Calculated properties

| compound | case | method | remark | result |
|---|---|---|---|---|
| cyclo[CH2CH2CH2CH2CH2]* on Si-terminated HfSi(210) (b < c < a setting) | - | detailed balance with unit sticking on optB88-vdW//rev-vdW-DF2 | the same calculation in rev-vdW-DF2 missed its lab check on binding energies | log10 k_des(200 °C) in s⁻¹ 10.1; log10 k_des(300 °C) in s⁻¹ 11.2; log10 k_des(400 °C) in s⁻¹ 11.9 |
| AlCp adsorbed on Al/Ru-terminated RuAl(110) | - | detailed balance with unit sticking on optB88-vdW//rev-vdW-DF2 | the same calculation in rev-vdW-DF2 missed its lab check on binding energies; an adsorbate's ring lies on the surface, and has nearly left its metal | log10 k_des(200 °C) in s⁻¹ -11.8; log10 k_des(300 °C) in s⁻¹ -6.7; log10 k_des(400 °C) in s⁻¹ -3.1 |
| Al(N(CH3)2)2(Me-amd) adsorbed on Al/Rh-terminated RhAl(110) | Me-amd: N,N'-dimethylacetamidinate | detailed balance with unit sticking on r2SCAN+rVV10//rev-vdW-DF2 | the same calculation in rev-vdW-DF2 missed its lab check on binding energies | log10 k_des(300 °C) in s⁻¹ -1.6; log10 k_des(400 °C) in s⁻¹ 2.0 |
| CH3Cl on the mixed hafnium/nitrogen-terminated HfN (100) surface | - | detailed balance with unit sticking on optB88-vdW//rev-vdW-DF2 | the same calculation in rev-vdW-DF2 missed its lab check on binding energies | log10 k_des(200 °C) in s⁻¹ 8.6; log10 k_des(300 °C) in s⁻¹ 9.6; log10 k_des(400 °C) in s⁻¹ 10.3 |
| BHI2 adsorbed on the Mo (111) facet | - | detailed balance with unit sticking on rev-vdW-DF2 | this method missed its lab check on binding energies; some starts fell apart, so it may be short-lived | log10 k_des(200 °C) in s⁻¹ 4.0; log10 k_des(300 °C) in s⁻¹ 6.1; log10 k_des(400 °C) in s⁻¹ 7.5 |
| Ru(Me-amd)2(CO)2 adsorbed on Ru(0001) | Me-amd: N,N'-dimethylacetamidinate | detailed balance with unit sticking on r2SCAN+rVV10//rev-vdW-DF2 | the same calculation in rev-vdW-DF2 missed its lab check on binding energies | log10 k_des(200 °C) in s⁻¹ -33.9; log10 k_des(300 °C) in s⁻¹ -23.7; log10 k_des(400 °C) in s⁻¹ -16.5 |
| C2H4 on the Al-terminated (10-11) surface of Ni2Al3 | - | detailed balance with unit sticking on rev-vdW-DF2 | this method missed its lab check on binding energies | log10 k_des(200 °C) in s⁻¹ -0.6; log10 k_des(300 °C) in s⁻¹ 2.4; log10 k_des(400 °C) in s⁻¹ 4.4 |
| Al(CH<sub>3</sub>CH(CH<sub>2</sub>)CH<sub>3</sub>)2Cl* on Al-terminated NiAl(100) | - | detailed balance with unit sticking on rev-vdW-DF2 | this method missed its lab check on binding energies | log10 k_des(200 °C) in s⁻¹ -5.5; log10 k_des(300 °C) in s⁻¹ -1.3; log10 k_des(400 °C) in s⁻¹ 1.6 |
| HCN adsorbed on the Rh (100) facet | - | detailed balance with unit sticking on r2SCAN+rVV10//rev-vdW-DF2 | the same calculation in rev-vdW-DF2 missed its lab check on binding energies | log10 k_des(200 °C) in s⁻¹ -8.9; log10 k_des(300 °C) in s⁻¹ -4.4; log10 k_des(400 °C) in s⁻¹ -1.2 |
| Al(C2H5)2I on the Al-terminated (110) surface of Al3Ta | - | detailed balance with unit sticking on r2SCAN+rVV10//rev-vdW-DF2 | the same calculation in rev-vdW-DF2 missed its lab check on binding energies; some starts fell apart, so it may be short-lived | log10 k_des(200 °C) in s⁻¹ -1.9; log10 k_des(300 °C) in s⁻¹ 1.5 |
| Al(CH3)2Cl on Al/Cu-terminated η2-CuAl(001) (axis setting b < c < a) | - | detailed balance with unit sticking on RPBE//rev-vdW-DF2 | the same calculation in rev-vdW-DF2 missed its lab check on binding energies | log10 k_des(200 °C) in s⁻¹ 10.6; log10 k_des(300 °C) in s⁻¹ 11.8; log10 k_des(400 °C) in s⁻¹ 12.7 |
| ScCl3 surface species on ScSi(010) with Sc and Si in the topmost layer (axis lengths c < a < b) | - | detailed balance with unit sticking on RPBE//rev-vdW-DF2 | the same calculation in rev-vdW-DF2 missed its lab check on binding energies | log10 k_des(200 °C) in s⁻¹ -12.1; log10 k_des(300 °C) in s⁻¹ -7.0; log10 k_des(400 °C) in s⁻¹ -3.4 |
| CH3CHCH2 on the Si-terminated (110) surface of Mo5Si3 | - | detailed balance with unit sticking on optB88-vdW//rev-vdW-DF2 | the same calculation in rev-vdW-DF2 missed its lab check on binding energies | log10 k_des(200 °C) in s⁻¹ 3.6; log10 k_des(300 °C) in s⁻¹ 6.1; log10 k_des(400 °C) in s⁻¹ 7.7 |
| Al(CH3CH(CH2)CH3)I2 adsorbed on Al/Cu-terminated θ-CuAl2(101) | - | detailed balance with unit sticking on rev-vdW-DF2 | this method missed its lab check on binding energies; some starts fell apart, so it may be short-lived | log10 k_des(200 °C) in s⁻¹ -2.0; log10 k_des(300 °C) in s⁻¹ 1.4; log10 k_des(400 °C) in s⁻¹ 3.8 |